the reaction Ru(C2H5)Cp(CO)2* → Ru(C2H5)Cp(CO)* + CO* on Ru(0001) precovered with 3.8 NH per nm², 1.59 nm² cell | rev-vdW-DF2 | TS Ru···C distance (bond cleavage) 2.63 Å | rigid-slab imaginary frequency at the first-order saddle point, given as a positive number 72 cm^-1 | net atomic Bader charges summed over the adsorbate in the transition state -0.94 e | ZPE correction to Ea,fwd -0.04 eV